Simulation summary

β-HgS [F4̄3m] / DFT-LDA / avg. NN distance r_NN: 2.522 Å / lattice parameter along the a axis: 5.824 Å / avg. NN distance at the S site (4 neighbors): 2.522 Å [experimental value: a = 5.85 Å (zincblende, 300 K)]
Ba₂RuTaO₆ [P4/mmm], +3% equibiaxial strain in (001), other strain components zero / GGA-PBE / avg. NN distance r_NN: 2.206 Å / shortest bond length from Ru to its first coordination sphere: 2.104 Å / longest Ru–neighbour distance in the first coordination sphere: 2.109 Å
LiNbS₃ [R3c], +1.5% equibiaxial strain in (0001), other strain components zero / GGA-PBE / avg. NN distance r_NN: 2.371 Å / shortest bond length from S to its first coordination sphere: 2.316 Å / longest S–neighbour distance in the first coordination sphere: 2.691 Å
ZrSSe, freestanding sheet / DFT-LDA / avg. NN distance r_NN: 2.561 Å / out-of-plane distance between the outermost atoms: 3.197 Å / lattice parameter along the a axis: 3.656 Å / lattice parameter b: 6.326 Å / avg. NN distance at the Zr site (6 neighbors): 2.593 Å
ordered ZrSe₁.₇₅S₀.₂₅, freestanding sheet / GGA-PBEsol / avg. NN distance r_NN: 2.616 Å / out-of-plane distance between the outermost atoms: 3.366 Å / lattice parameter along the a axis: 7.263 Å / avg. NN distance at the Zr site (6 neighbors): 2.682 Å
ordered Zr₀.₅Ti₀.₅N [P3m1], +1% equibiaxial strain in (0001), other strain components zero / DFT-LDA / avg. NN distance r_NN: 2.179 Å / shortest bond length from Zr to its first coordination sphere: 2.243 Å / longest Zr–neighbour distance in the first coordination sphere: 2.253 Å
Al₂O₃ [C2/m], in the Ga₂O₃ lattice / GGA-PBE / avg. NN distance r_NN: 1.864 Å / average Al-site bond length (first coordination sphere): 1.959 Å
TiVC₂ [R3̄m], in the TiTaC₂ lattice / GGA-PBEsol / avg. NN distance r_NN: 2.174 Å / avg. NN distance at the V site (6 neighbors): 2.160 Å
TaMoSe₄, freestanding sheet / GGA-PBEsol / avg. NN distance r_NN: 2.544 Å / out-of-plane distance between the outermost atoms: 3.338 Å / lattice parameter along the a axis: 3.357 Å / lattice parameter b: 5.814 Å / avg. NN distance at the Mo site (6 neighbors): 2.539 Å
FeNiTi₂O₆ [R3], +2% equibiaxial strain in (0001), other strain components zero / GGA-PBE / avg. NN distance r_NN: 1.948 Å / shortest bond length from Ni to its first coordination sphere: 2.124 Å / longest Ni–neighbour distance in the first coordination sphere: 2.150 Å
CoSO₄ [Cmcm], +2.4% equibiaxial strain in (100), other strain components zero / r2SCAN meta-GGA / avg. NN distance r_NN: 1.564 Å / shortest bond length from S to its first coordination sphere: 1.462 Å / longest S–neighbour distance in the first coordination sphere: 1.499 Å
Re2SSe3 [P3m1], on the lattice of W2SSe3 / PBE+D3(BJ) / avg. NN distance r_NN: 2.481 Å / avg. NN distance at the Re site (6 neighbors): 2.501 Å
Ba4HfO6 [R-3c], +1.5% uniaxial strain along [0001], other dimensions held / GGA-PBEsol / avg. NN distance r_NN: 2.353 Å / shortest bond length from Hf to its first coordination sphere: 2.119 Å / longest Hf–neighbour distance in the first coordination sphere: 2.119 Å
Ag₅CuSn₂ [Pmm2], +3% [100] uniaxial strain, lateral dimensions fixed / r2SCAN meta-GGA / avg. NN distance r_NN: 2.903 Å / shortest bond length from Cu to its first coordination sphere: 2.919 Å / longest Cu–neighbour distance in the first coordination sphere: 3.018 Å
Na₂AgI₃ [P3̄m1], +1.6% equibiaxial strain in (0001), other strain components zero / GGA-PBEsol / avg. NN distance r_NN: 3.130 Å / shortest bond length from I to its first coordination sphere: 3.049 Å / longest I–neighbour distance in the first coordination sphere: 3.232 Å
ScVPSb [P6₃mc], shear strain of +1.12% between the [0001] and [112̄0] directions / GGA-PBE / avg. NN distance r_NN: 2.513 Å / shortest bond length from V to its first coordination sphere: 2.378 Å / longest V–neighbour distance in the first coordination sphere: 2.391 Å